Compound, Symmetry, Case, Method, Remark, Result
(110)-oriented silicon with hydrogen surface termination outside the reaction site, -, "band of the antisymmetric C-H stretch of CH3 bonded to Si (2 modes per cell) at the reacting site after the step SiH3CH3(g) → SiH2CH3* + H* (at two bonded surface atoms (bare Si and bare Si)), lateral cell size 1.3 nm²", rev-vdW-DF2, the product may have lower forms, harmonic wavenumber (intensity-weighted mean) 3016 cm-1
Si(100)-(2×1) surface with two H per dimer (one on each atom) versus an amorphous SiO2 surface with 4.1 OH sites per nm², -, "initial uptake of bis(cyclopentadienyl)dihydridomolybdenum with no inhibitor, P_prec = 10 Pa", transition-state theory on rev-vdW-DF2//r2SCAN+rVV10 (no better than guessing on published processes), "this method missed its lab check on sticking probabilities; first steps on ideal surfaces, not a film's selectivity; one patch of a glass that a learned potential made; the limits are for a further step that takes 1 s or no time; the slab has a lower form; this approach missed its lab check on selectivity; uptake on H-terminated Si is rough; uptake on SiO2 may be too high", lower limit of log10 of the uptake rate on H-terminated Si over that on SiO2 (150 °C) -11.8; lower limit of log10 of the uptake rate on H-terminated Si over that on SiO2 (250 °C) -9.5; upper limit of log10 of the uptake rate on H-terminated Si over that on SiO2 (150 °C) -8.8; upper limit of log10 of the uptake rate on H-terminated Si over that on SiO2 (250 °C) -7.1
near-interfacial H_i defect in an a-ZrO2/a-Al2O3 stack, -, "0.6 Å inside a-Al2O3 from interface 1, coordinated by 1 O (q = +1) or by 1 Al and 1 Zr (q = -1)", HSE06, "one site in one model; a metastable level; the H stays a proton, with its electrons on the stack's own atoms; this method missed its lab check; includes rebonding", vertical level above valence band of amorphous ZrO2 (charge 0 to +1) 3.52 eV; relaxation energy after the vertical transition (charge 0 to +1) 1.12 eV; mass-weighted displacement ΔQ between the charge states (+1/0) 6.5 amu^½ Å
amorphous In-Ga-Zn oxide (In:Ga:Zn = 2:1:3), -, -, r2SCAN, a learned potential made the glass, mean Bader charge of In 1.93 e; mean Bader charge of Ga 1.93 e; mean Bader charge of Zn 1.30 e; mean Bader charge of O -1.29 e
C, Fd-3m, "(111)[11-2] shear test under a steady hydrostatic tensile preload of 2 GPa, otherwise free to deform, stress and strain zeroed after preloading", RPBE, not checked against measurements, ideal shear strength (first peak of the true stress) 88.3 GPa; engineering shear strain at the peak stress 30.2 %
Ge, -, "nearest-neighbor N_Ge–F_i pair, defect charge 0, lattice constants taken from experiment", r2SCAN, such values missed their lab check; one k-point can split like atoms by about 0.3 eV, "initial-state Ge 2p binding-energy shift from the perfect crystal (one atom 4.0 Å from the defect's centre) -0.21 eV; initial-state Ge 2p binding-energy shift from the perfect crystal (one atom 4.1 Å from the defect's centre, the 3rd highest in value of 3 sorts there) -0.20 eV; initial-state Ge 2p binding-energy shift from the perfect crystal (one atom 4.1 Å from the defect's centre, the 2nd highest in value of 3 sorts there) -0.14 eV; initial-state Ge 2p binding-energy shift from the perfect crystal (one atom 4.1 Å from the defect's centre, the highest in value of 3 sorts there) -0.05 eV; initial-state Ge 2p binding-energy shift from the perfect crystal (mean over 2 atoms 4.2 Å from the defect's centre) -0.20 eV; initial-state Ge 2p binding-energy shift from the perfect crystal (one atom 4.5 Å from the defect's centre) 0.02 eV"
amorphous In-Ga oxide (In:Ga = 1:2), -, "O atom (bonded to 1 In and 2 Ga; 3.11 Å from the defect) at interstitial H (charge +1; as a hydroxyl; nearest metals Ga at 2.4 Å, Ga at 2.4 Å, Ga at 2.7 Å, Ga at 2.8 Å and Ga at 3.0 Å)", r2SCAN, "not checked against measurements; a learned potential made the glass; includes a lasting rearrangement of the glass; without the cell's charged background, about 0.2 eV higher per unit of positive charge; with the core hole its sign may differ", initial-state O 1s binding-energy shift (relative to its element's mean in the defect-free film) -0.06 eV; initial-state O 1s binding-energy shift (relative to the same atom without the defect) 0.15 eV
solid Pb(acac)2, -, "molecular crystal, space group P21/c, 4 formula units per primitive cell", rev-vdW-DF2, "this method missed its lab check on differences between like compounds; probably too high, as the crystal has no thermal expansion or disorder", sublimation entropy at 298 K and 1 bar 239 J/(mol K)
dissociation of Al(acac)Cl2* into AlCl2* and acac* on Al/Co-terminated CoAl(110), -, acac: acetylacetonate, RPBE//rev-vdW-DF2, -, energy of the transition state relative to the gas-phase reactant 0.97 eV
Rh7Mg4As6, Im-3m, at the r2SCAN equilibrium geometry, r2SCAN + spin-orbit coupling, -, ballistic conductance per area (across the (001) plane) 0.242 ×10¹⁵ S/m²; ballistic conductance per area (across the (110) plane) 0.258 ×10¹⁵ S/m²; ballistic conductance per area (across the (111) plane) 0.266 ×10¹⁵ S/m²
"dehydrated amorphous SiO2 with strained, exposed Si sites and 1.4 free OH/nm²", -, "C atom (in CH3; bonded to 3 H, and to Si of the surface) of reacted AlMe2Cl (split into CH3AlCl (on O) and CH3 (on Si)), adsorbed at an areal density of 0.69/nm²", r2SCAN ΔSCF on r2SCAN+rVV10 geometries, "not checked against measurements; one small patch, and a learned potential made the glass; the surface is metastable, as it has a lower form; other products may be lower", core-level C 1s binding-energy shift (relative to C bonded to 3 H and Al in gaseous AlMe2Cl) 0.61 eV; initial-state part of the C 1s shift (relative to C bonded to 3 H and Al in gaseous AlMe2Cl) 1.21 eV; final-state (screening) part of the C 1s shift (relative to C bonded to 3 H and Al in gaseous AlMe2Cl) -0.60 eV
Cu, Fm-3m, "ruthenium impurity atom on the (111) facet, Ru adatom bound to the {100}-microfaceted (A) step of unreconstructed (557), terrace width 12.4 Å, Ru spacing 7.6 Å along the step", PBEsol, -, height above the unrelaxed step edge -0.13 Å; offset from the unrelaxed step edge towards the lower terrace 2.05 Å; shortest Ru-Cu distance 2.43 Å
amorphous HfO2 surface bearing 6.7 OH groups per nm², -, "reaction HfCl4 → HfCl3* + Cl* at a full inhibitor layer of 2,2,6,6-tetramethyl-3,5-heptanedione (enol) (bound by Hthd + OH* → C11H19O2* + H2O; 1.7 per nm²), 1.19 nm² surface unit cell, gas-phase pressure of 10 Pa", transition-state theory on HSE06-D3(BJ)//r2SCAN+rVV10, "not checked against measurements; from a constrained structure, not a true saddle; one patch of a glass that a learned potential made; the top may be a constrained point on the way into the layer; with estimated vibrations", log10 of the rate constant of the reaction from the adsorbed state in s⁻¹ (250 °C) -0.5
aqueous species Zn(C6H5O7)(OH)(H2O)²⁻, -, "distorted trigonal bipyramidal, singlet, ligand bound by 1 alcohol OH and 2 carboxyl O, protonated at coordinated alcohol O; ligand, in any protonation state: citrate", B3LYP-D4/C-PCM with no outer waters, -, O-H bond length of the most positive H 0.971 Å; zero-point energy 403.2 kJ/mol; coordination number of Zn 5
Ce-doped polar orthorhombic Hf0.5Zr0.5O2 (Pca2₁) with Ce on 6.25% of cation sites, -, "(001) film, εxx = εyy = +1%, single SQS cell (Hf15Zr15Ce2O64)", LDA, not checked against measurements, lattice constant a 5.267 Å; lattice constant b 5.075 Å; lattice constant c 5.008 Å
3-layer InSe with AbbA BccB CaaC stacking, -, "sites labeled bottom to top, uppercase for anions, carriers induced equally by top and bottom gates, Fermi-Dirac occupations at 300 K, frozen geometry", LDA, not checked against measurements, share of the carriers on layer 1 from the bottom with 1×10¹³ electrons per cm² 0.31; share of the carriers on layer 2 from the bottom with 1×10¹³ electrons per cm² 0.35; share of the carriers on layer 3 from the bottom with 1×10¹³ electrons per cm² 0.34; share of the carriers on layer 1 from the bottom with 3×10¹³ electrons per cm² 0.32; share of the carriers on layer 2 from the bottom with 3×10¹³ electrons per cm² 0.34; share of the carriers on layer 3 from the bottom with 3×10¹³ electrons per cm² 0.34